Simulation summary

1. reaction Rh(EtCp)* + H* → Rh* + EtCpH* on Rh(100), EtCpH: 1-ethylcyclopentadiene: RPBE//rev-vdW-DF2 (remark: this method puts whole depositions too far uphill) ΔE$_{rxn}$ (species adsorbed separately) 1.02 eV
2. second saddle point along the reaction path for Ge–Si bond rupture by HF in water-solvated GeH$_{2}$(SiH$_{3}$)-SiH$_{3}$ (cluster model for SiGe), 1 further explicit water, etchant at 1 mol/L, direct path with no adduct; at this point: H transfer: B3LYP-D4/C-PCM Ge–Si(leaving group) distance 4.300 angstrom, magnitude of the unstable-mode frequency 290 cm⁻¹
3. non-crystalline In–Ga–Zn oxide with [In]:[Ga]:[Zn] = 2:1:3, In atom (bonded to 6 O; 3.60 Å from the defect) at an O vacancy holding one H (charge -1; as H on metal; the missing O was bonded to 2 In and 2 Zn; nearest metals Zn at 1.5 Å, In at 1.7 Å, Zn at 2.1 Å, In at 2.5 Å and In at 3.5 Å): LAK on r2SCAN geometries (remark: such values missed their lab check, which had only other elements; a learned potential made the glass; it may ionize in a larger cell; metals trap two of the electrons, and in HSE06 such forms are almost never as stable as charge +1) ¹¹⁵In NMR quadrupolar coupling parameter C_Q 168 MHz
4. bromellite (BeO), Li–Li defect pair ($\mathrm{Li_{Be}}$–$\mathrm{Li_{Be}}$), lowest-energy structure taken separately for each charge: HSE06 (remark: not checked against measurements) algebraically smallest eigenvalue of P$_{ij}$, the elastic dipole tensor, in the -1 charge state with E$_{F}$ at the valence-band edge (positive if the crystal expands) 5.0 eV, elastic dipole P$_{mid}$ (intermediate eigenvalue, positive for outward expansion of the crystal), charge -1, E$_{F}$ = VBM 18.9 eV, largest elastic dipole eigenvalue at charge -1, Fermi energy at the valence-band maximum (positive if the lattice expands) 19.1 eV
5. reaction Ru(cymene)(chd)* → Ru(cymene)* + chd* on Ru(10-15) precovered with 11.8 H per nm², 1.69 nm² cell, chd: 1,3-cyclohexadiene, cymene: p-cymene: rev-vdW-DF2 (remark: this method missed its lab check on clean surfaces' barriers; an adsorbate's ring lies on the surface, and has nearly left its metal; an adsorbed state may be short-lived; it may split as it lands; the barrier may be far too high, as the path may not begin at the reactant's lowest pose) intrinsic activation energy of the surface step, from the adsorbed reactant 0.31 eV
6. a-InGaZnO$_{4}$ obtained at a quenching rate of 3 K ps⁻¹, Ga atom (bonded to 6 O; 3.79 Å from the defect) at interstitial H (charge +1; as a hydroxyl; nearest metals In at 2.6 Å, In at 2.6 Å, In at 2.6 Å, Zn at 2.7 Å and Zn at 3.0 Å): r2SCAN (remark: not checked against measurements; a learned potential made the glass; without the cell's charged background, about 0.2 eV higher per unit of positive charge; with the core hole its sign may differ) initial-state gallium 1s core-electron binding energy minus its mean value in the film without defects 0.15 eV, initial-state gallium 1s core-electron binding energy minus that of the same atom without the defect 0.10 eV
7. amorphous oxide of Ga and Zn in the atomic ratio 1:5, O atom (bonded to 1 Ga and 3 Zn; to 1 Ga and 2 Zn without the defect; 2.94 Å from the defect) at an O vacancy holding two H (charge 0; as two H on metals; the missing O was bonded to 1 Ga and 3 Zn; nearest metals Ga at 1.8 Å, Zn at 2.0 Å, Zn at 2.7 Å, Zn at 2.8 Å and Zn at 3.1 Å): HSE06 on r2SCAN geometries (remark: such values missed their lab check; a learned potential made the glass; the sign means little, as η is near 1) nuclear quadrupole coupling constant C_Q of ¹⁷O 2.42 MHz
8. elementary step AlH(CH$_{3}$)$_{2}$* ⟶ AlH(CH$_{3}$)* + CH$_{3}$* on RuAl(100) (Al termination) precovered with 11.2 CO/nm², lateral cell area: 1.07 nm²: RPBE//rev-vdW-DF2 (remark: this method puts whole depositions too far uphill; an adsorbed state may be short-lived; the layer rearranges into a higher form than its reference, and a lower one may exist) ΔE$_{rxn}$ (species adsorbed separately) 2.38 eV
9. quartz (SiO$_{2}$) (P3$_{2}$21), Hf–C defect pair ($\mathrm{Hf_{Si}}$–$\mathrm{C_{Si}}$), charge +1, spin 1/2, about C1 symmetry, nucleus: O with 1 Si at 1.68 Å, with the most spin: r2SCAN on HSE06 geometries nuclear quadrupole coupling constant of ¹⁷O -14.8 MHz, Voronoi atomic spin population ρ 0.874 electrons
10. Ti(CH$_{3}$)Cl$_{3}$ + SiF$_{2}$ → Ti(SiClF$_{2}$)(CH$_{3}$)Cl$_{2}$ (insertion, gas phase): transition-state theory with Eckart tunneling on ωB97M-V//ωB97X-D3(BJ) (remark: this method missed its lab check on rates; overstated, as the saddle lies below the reactants; may be far slower at low pressure) log10 of the high-pressure-limit rate constant (cm³ molecule⁻¹ s⁻¹) at 100 °C -15.5, log10 of the high-pressure-limit rate constant (cm³ molecule⁻¹ s⁻¹) at 200 °C -15.3, log10 of the high-pressure-limit rate constant (cm³ molecule⁻¹ s⁻¹) at 300 °C -15.2, log10 of the high-pressure-limit rate constant (cm³ molecule⁻¹ s⁻¹) at 400 °C -15.1
11. non-crystalline In–Ga–Zn oxide with [In]:[Ga]:[Zn] = 1:3:6, Ga atom (bonded to 4 O; 3.98 Å from the defect) at an O vacancy holding one H (charge +1; as H on metal; the missing O was bonded to 1 Ga and 3 Zn; nearest metals Zn at 1.6 Å, Ga at 2.3 Å, Zn at 2.5 Å, Ga at 3.0 Å and Zn at 3.2 Å): HSE06 on r2SCAN geometries (remark: such values missed their lab check; a learned potential made the glass) ⁷¹Ga C_Q -12.7 MHz
12. perovskite CaTiO3 with 2 Er for Ti and 1 O vacancy in 8 formula units, lowest arrangement found, stress-free, space group P1, pseudocubic axes a ≤ b ≤ c: LDA (remark: not checked against measurements; includes local shifts around the defects) mean polar displacement Δ_Ti along a 0.064 angstrom, site-averaged Ti polar displacement δ$_{b}$ 0.020 angstrom, average polar displacement of Ti along c 0.092 angstrom
13. cubic Y2O3 (Ia-3), interstitial Co: DD-RSH-CAM d$_{NN}$(Co–O) at q = -1 1.84 angstrom, d$_{NN}$(Co–O) at q = -3 1.94 angstrom
14. (01-12) GaF$_{3}$ at the fivefold site, reaction Ga* + 3 F* + 3 Zn(C2H5)2(g) → Ga vacancy + Ga(C2H5)3(g) + 3 ZnF(C2H5)(g) at a top Ga atom (originally bonded to 5 F), A = 2.01 nm² per surface cell: RPBE//r2SCAN+rVV10 (remark: r2SCAN+rVV10 missed its lab check on which materials etch) overall energy of reaction per atom etched 1.60 eV
15. hexagonal La2O3 (P-3m1), Al on La's site next to interstitial H, charge +1, atom: O with 1 H at 0.98 Å and 5 La at 2.60 to 2.82 Å, 1.0 Å from the defect: HSE06 ΔSCF on r2SCAN geometries (remark: such values missed their lab check) O 1s core-level shift relative to the same site in the perfect crystal 2.67 eV, O 1s core-level binding energy shift relative to the average over O sites in the perfect crystal 2.41 eV
16. amorphous oxide of Ga and Zn in the atomic ratio 5:1, O atom (bonded to 3 Ga; 3.12 Å from the defect) at interstitial H (charge +1; as a hydroxyl; nearest metals Ga at 2.3 Å, Ga at 2.4 Å, Ga at 2.5 Å, Ga at 2.6 Å and Ga at 3.4 Å): HSE06 on r2SCAN geometries (remark: such values missed their lab check; a learned potential made the glass; includes a lasting rearrangement of the glass) nuclear quadrupole coupling constant C_Q of ¹⁷O 5.42 MHz
17. Ni$_{3}$Si (Pm-3m), Y diffusion via vacancies, substitutional on the Ni site, paired with V_Ni: PBEsol on r2SCAN geometries (remark: the same calculation in r2SCAN missed its lab check) activation energy of diffusion at a fixed vacancy concentration 0.59 eV
18. amorphous oxide of In and Ga in the atomic ratio 1:5, O vacancy holding one H (charge 0; with one electron trapped on metals): r2SCAN (remark: not checked against measurements; a learned potential made the glass; such forms are almost never the stable ones; some sites may ionize in a larger cell; some sites aren't minima in HSE06; some sites have a separate and much higher structure than the next lower charge's) σ of the entire EPR pattern (In, Ga and H hfs), avg. of 25 sites 231.1 mT, minimum standard deviation of the full EPR spectrum due to In, Ga and H hyperfine coupling among 25 sites 73.3 mT, standard deviation σ of the entire electron paramagnetic resonance spectrum due to indium, gallium and hydrogen hyperfine splittings, largest of 25 sites 663.5 mT, site-to-site scatter (1σ, 25 sites) in the standard deviation of the entire EPR pattern arising from In, Ga and H hyperfine interactions 167.7 mT
19. wurtzite AlN with O on 6.25% of the anion sites and compensating vacancies on 2.08% of the cation sites, (0001) film at +1% biaxial strain, Al47N45O3 cell, uniform polarization reversal through the layered hexagonal structure: r2SCAN spontaneous polarization P$_{s}$ (half the switched charge along c) 125.9 μC cm⁻²
20. CH$_{4}$ on amorphous Ta$_{2}$O$_{5}$ with 4.7 OH/nm², undissociated, 0.79 molecules/nm²: r2SCAN+rVV10 (remark: not checked against measurements; one small patch, and a learned potential made the glass; the surface is metastable, as it has a lower form) ΔE$_{ads}$ (negative means binding) -0.26 eV
21. Mg-Ti co-doped h-BN-like GaN (16.7% Mg, 16.7% Ti of cation sites), constrained to be planar, lattice-matched in plane to wurtzite (0001), biaxially strained by -2%, one SQS supercell (Ga$_{32}$Mg$_{8}$Ti$_{8}$N$_{48}$): PBEsol (remark: not checked against measurements) a-axis length 3.168 angstrom, c-axis length 5.080 angstrom
22. ZrO$_{2}$ (P4$_{2}$/nmc), B atom occupying a Zr lattice site ($\mathrm{B_{Zr}}$), Δμ_B = 0 eV, Δμ_Zr = 0 eV, relative to the elemental phases: r2SCAN with HSE06 band edges (remark: not checked against measurements) E$_{form}$ at the VBM (q = 0) 7.78 eV
23. borophosphosilicate glass with three B and two P to 14 Si (modelled as Si28B6P4O75), reaction Si-O + HCl → Si-Cl + H-O of one molecule with one Si-O bond, at one 1.61 Å bond picked for a low transition state, with the attacked Si bonded to 4 O, and the leaving O to 2 Si at an angle of 140° to the bond: transition-state theory on r2SCAN+rVV10 (remark: not checked against measurements; the glass is a bond-switching model; may be several orders of magnitude too high; the highest of 2 saddles; the attacked bond doesn't fully break; no tunnelling or back reaction) log₁₀ of the elementary-step rate constant in s⁻¹ once the molecule has reached the bond, at 25 °C -5.0, log10 of the reaction rate per bond in s⁻¹ at 25 °C, in equilibrium with the gas at 1 bar -13.1
24. Hf(NEtMe)4 adsorbed on bare Ta(110), coverage 0.81 per nm², intact: vdW-DF2 (remark: the same calculation in r2SCAN+rVV10 missed its lab check) ΔE$_{ads}$ (negative means binding) -1.42 eV